Calculated properties

Formula	Case	Method	Remark	Result
a-SiO₂ with a surface OH coverage of 4.1 per nm²	reaction O-H* + Ru(EtCp)2 → O-Ru(EtCp)* + EtCpH (Ru(EtCp)2 = bis(ethylcyclopentadienyl)ruthenium) at a full inhibitor layer of 1,3-diisopropylimidazol-2-ylidene (bound by IiPr + H* → C9H17N2*; 0.7 per nm²), supercell area of 1.45 nm²	r²SCAN+rVV10	one patch of a glass that a learned potential made; the slab has a lower form	reacting H-C distance at the transition state 1.33 Å; reacting Ru-O distance at the transition state 2.13 Å; reacting O-H distance at the transition state 1.25 Å; reacting Ru-C distance at the transition state (shortest of 5) 2.27 Å; reacting Ru-C distance at the transition state (longest of 5) 3.10 Å
thermal ALD of Mo on Mo(110) using Mo(acac)3 and O₃	doses: 10 Pa for 2 s then 100 Pa for 10 s, with 5 s purges, acac: acetylacetonate	a mean-field microkinetic model on optB88-vdW//rev-vdW-DF2 (worse than guessing on published processes)	this model missed its lab check; the precursor already loosens a ligand as it lands; the model has no sink for the precursor's carbon, so any that stays limits growth; saturation is unsure, as dense layers rebuild the surface; self-limited growth, with solid MoO2 favoured	net Mo growth per cycle (400 °C) 1.2 atoms/nm²
amorphous In-Ga-Zn oxide (In:Ga:Zn = 5:1:3)	In atom (bonded to 5 O; to 6 O without the defect; 3.92 Å from the defect) at interstitial H (charge -1; as a hydroxyl; nearest metals Zn at 2.4 Å, In at 2.5 Å, In at 2.6 Å, In at 2.9 Å and In at 3.1 Å)	HSE06 on r²SCAN geometries	such values missed their lab check, which had only other elements; a learned potential made the glass; it may ionize in a larger cell; metals trap two of the electrons, and in HSE06 such forms are almost never as stable as charge +1; includes a lasting rearrangement of the glass	quadrupole coupling C_Q of ¹¹⁵In 178 MHz
ZrO₂ in the tetragonal P42/nmc structure with La replacing 6.25% of the cations, charge-balanced by vacancies on 1.56% of the O sites	in-plane lattice fixed to the polar phase's (111) plane at +3% biaxial strain, most stable orientation of this phase, one Zr₃₀La₂O₆₃ special quasirandom structure	r²SCAN+rVV10	not checked against measurements; the tetragonal cell is distorted, and is tetragonal only on average	mean optical permittivity 4.94
a-Ta₂O₅ with a surface OH coverage of 4.7 per nm²	MoO2Cl2 adsorbed on a full inhibitor layer of aniline (bound by aniline + OH* → C6H6N* + H2O; 3.9 per nm²), less one molecule per cell,, cell footprint 1.27 nm², gas pressure set to 10 Pa	transition-state theory on rev-vdW-DF2//r²SCAN+rVV10	not checked against measurements; one patch of a glass that a learned potential made; the slab has a lower form; with estimated vibrations	log10 of the equilibrium fractional coverage by the intact molecule, ignoring reactions (400 °C) -10.2
splitting of the Si–Si bond of the Si model cluster Si(SiH₃)(OH)₂-SiH₃ by HF acting with HCl under aqueous conditions	with 3 extra water molecules treated explicitly, 1 mol L⁻¹ preassembled etchant, via an associative pathway	PBE0-D3(BJ)/SMD//B3LYP-D4	this method missed its lab check	Gibbs energy barrier at 25 °C (largest rise from the reactants or any minimum reached first) 92.0 kJ/mol; log10 of the Eyring rate per bond in s⁻¹ (25 °C, 1 mol/L of preassociated etchant) -3.3
Hf₀.₅Zr₀.₅O₂ (Pca2₁) doped with Sn at 6.25% of the cation sublattice	(001) film, -2% biaxial strain, Hf₁₅Zr₁₅Sn₂O₆₄ SQS cell, single domain, axis 1 = long axis, axis 3 ∥ P (fluorite reference)	r²SCAN+rVV10	not checked against measurements	elastic constant C44 98 GPa; elastic constant C55 103 GPa; elastic constant C66 152 GPa
amorphous multicomponent oxide with In, Ga and Zn cations in a mole ratio of 1:1:2	Zn atom (bonded to 4 O; 3.90 Å from the defect) at an O vacancy holding one H (charge -1; as H on metal; the missing O was bonded to 1 In, 1 Ga and 2 Zn; nearest metals In at 1.7 Å, In at 2.1 Å, Zn at 2.2 Å, Ga at 2.7 Å and Zn at 3.2 Å)	HSE06 on r²SCAN geometries	such values missed their lab check; a learned potential made the glass; metals trap two of the electrons, and in HSE06 such forms are almost never as stable as charge +1; includes a lasting rearrangement of the glass	quadrupole coupling C_Q of ⁶⁷Zn 15.1 MHz
the gas-phase reaction Ir(MeCp)(chd) → Ir(cyclo[CH2CHCHCHCHCH])(MeCp) + H	chd: 1,3-cyclohexadiene	rev-vdW-DF2//PBE0-D3(BJ)	not checked against measurements	reaction enthalpy at 298 K 362.8 kJ/mol
Pca2_1 Hf₀.₅Zr₀.₅O₂:La with 6.25% La on the cation sublattice and 1.56% compensating plus 1.56% uncompensated V_O on the O sublattice	σ = 0, single SQS configuration, Hf₁₅Zr₁₅La₂O₆₂	DFT (PBEsol)	not checked against measurements	lattice constant a 5.265 Å; lattice constant b 5.053 Å; lattice constant c 5.095 Å
O vacancy in amorphous Ga–Zn–O with a cation ratio Ga:Zn of 1:2	structure 6, 156 atoms per cell	DD-PBE0 + transition-state theory with r²SCAN prefactors	a learned potential made the glass; not checked against measurements	activation energy of the defect's diffusivity (charge +2, 100 to 400 °C) 1.08 eV; log10 of the diffusivity's Arrhenius prefactor in cm²/s (charge +2, 100 to 400 °C) -1.6
gas-phase reaction Nb(OEt)5 + H2 → NbH(OEt)4 + EtOH	-	r²SCAN-D4//PBE0-D3(BJ)	not checked against measurements	reaction enthalpy at 298 K 123.1 kJ/mol